DFT results

orthorhombic ordered Zr0.25Ti0.75Si2 (space group Amm2, no. 38), neutral point defect Vac_Si (next to 2 Si, 4 Ti and 2 Zr), 36-atom supercell, elemental reference states | PBEsol | defect formation enthalpy ΔHf: 1.30 eV
Ge3Si (space group P3m1), neutral Ge-on-Si antisite (site 2 of 2), 32-atom cell, Si-rich | MACE-MPA-0 (machine-learned potential) | defect formation enthalpy ΔHf: -0.11 eV
rhombohedral ordered Ge0.125Si0.875 (space group R3m, no. 160), neutral point defect H_i, +1% biaxial strain in the (0001) plane (cubic {111}), 32-atom supercell, referenced to the pure elements | optB88-vdW (remark: doubtful: it includes the strain energy of another functional's geometry) | defect formation enthalpy ΔHf: 1.73 eV
monoclinic Cd6SSe5 (space group Cm, no. 8), neutral point defect Vac_Cd (site 2 of 6), 24-atom supercell, elemental reference states | PET-OMat-S+D3(BJ) (machine-learned potential) | defect formation enthalpy ΔHf: 3.48 eV